First-principles data

crystal	symmetry	case	method	result
FeCoB2	Pmc21, No. 26	double counting: fixed, bands: pbesol, kelvin: 300	PBEsol+DMFT at 300 K with a fixed double counting	magnetic ions' share of the states at the poorer edge of the gap by DMFT, taken as 0 if there is no gap or a wide band sets it 0.00 %
LaNi4Ga(21-32) surface	P-6m2, No. 187	spin polarisation off	DFT-r2SCAN	surface energy 1.6 J/m2
Sr2CeMnO6	P21/c, No. 14	-	r2SCAN+U	largest atomic moment 2.65 μB; magnetisation 0.00 T; lead of parallel spins over the best other order -6 meV per magnetic atom
CrCoIr2	Pmm2, No. 25	-	DFT-r2SCAN	formation energy -0.1 eV/atom
AgMgGaTe3	Cm	(51-2) surface	DFT-r2SCAN	surface energy 0.3 J/m2
AgBiP2S6	P-1, No. 2	-	the RPA on a reaction (on r2SCAN's orbitals)	energy to give off solid S by the RPA 0.48 eV per S atom
Sr4Cr3O9	C2	element: Cr	PBEsol+U+V	mean U by linear response 6.54 eV; mean V to the ligands by linear response 1.15 eV; d share of the valence-band top by PBEsol+U+V 14 %
Ba3Ga2O5F2	I4/mmm, No. 139	-	DFT-r2SCAN	density 6.31 g/cm³; energy above competing phases 66 meV/atom; cohesive energy 5.22 eV/atom